PbTiO3 [R-3], Al on Ti's site by a hydrogen-like model (on r2SCAN+rVV10's band mass) => acceptor transition level relative to the valence band maximum 0.02 eV, energy separation between the deepest defect level and the nearest band edge 0.02 eV
Br–Si–NH–Si(O)–Br surface dimer strained by +0.5% by DFT (PBE) => E_strain + E_steric 1.04 eV per dimer, IE 5.24 eV
Ge:Ga,Sn grown at 700 °C with [Ga] = 10^20.05 cm⁻³ and [Sn] = 10^20 cm⁻³ by our DFT code (r2SCAN) => log10 of the free hole concentration p in cm⁻³ 20.05, thermal ionisation energy of the acceptor 0.00847 eV
SrIn2Bi2 [No. 194] by r2SCAN+rVV10 => calculated density 6.87 g/cm3, energy above the convex hull of competing phases -15 meV/atom, cohesion energy 2.94 eV/atom, D(E_F) 0.03 per eV per atom
L21 MgNi2Sn by r2SCAN meta-GGA => calculated bandgap 0.00 eV
cubic sodium selenoantimonate, H_i by the study of a defect (r2SCAN+rVV10, against HSE06's band edges, with one trapped carrier's self-interaction removed) => E_f(defect) at E_F = (E_V + E_C)/2 for the most favorable chemical potentials 1.40 eV
CuAlTe2 [I-42d], (110) surface by HSE06, with the vacuum from r2SCAN+rVV10 => HSE06-calculated ionization energy (IE) 5.42 eV, electron affinity (EA) from the HSE06 hybrid functional 3.15 eV
Ge: germanium with 2 O added and 1 Ge removed, in charge state −2, structure 96fbc1 by our DFT code (PBEsol) => energy relative to the initial configuration -0.38 eV
YMgGa [No. 189], (20-21)-oriented surface by DFT (PBE) => surface energy per unit area 1.16 J/m^2
NbMo4B2As [No. 140], (110)-oriented surface by r2SCAN+rVV10 => surface energy per unit area 2.76 J/m^2
Li-doped CuInSe2 (10^18 cm⁻³) grown at 600 °C with an anion share of 1 and a Cu share of 0.7 by HSE with 33% exact exchange => log10 of the free hole concentration p in cm⁻³ 18.86, thermal ionisation energy of the acceptor 0.0386 eV, log₁₀ of the concentration of compensating charges in cm⁻³ 16.58, dopant supersaturation -0.658 eV
phoenicochroite (basic lead chromate) by HSE06 hybrid DFT => calculated direct gap E_g^dir 2.86 eV
BAs, doped with 10^18.8 cm⁻³ Be, grown at 865 °C with anion share 0.5 by HSE (25% exact exchange, 33% in cubic BN) defect energies in mass action (remark: in holes, at the solubility limit) => doping limit in cm⁻³ (log10) 18.93
Ca2(PF6)2ClF [No. 2] by PBEsol ΔSCF => Stokes shift energy of trivalent cerium 0.16 eV
F–Si–Si–H surface dimer under −1% strain by VASP (PBE, initial state) => ΔBE(Si 2p, left atom) 0.75 eV, Si 2p core-level shift of the right atom -0.08 eV
Ca3In2O6 [No. 12] by r2SCAN meta-GGA => total magnetic moment per atom 0.00 μB/atom